Simulation summary

The band of the O-H stretch of hydrogen-bonded OH bonded to Hf and Si (one mode per cell) at the reacting site before the step O-H* + O-Hf(OH)3* → (O)2Hf(OH)2* + H2O (earlier: HfCl4 binds at O-H and loses Cl as HCl, then H2O replaces the grafted group's Cl with OH, releasing HCl (three times)) on amorphous SiO₂ surface carrying 4.1 × 10¹⁴ OH/cm² (lateral cell size 1.5 nm²) was studied in DFT (PBEsol) (remark: not checked against measurements; one small patch, and a learned potential made the glass), where its IIR per cell (E ⊥ surface) equals 100 km/mol.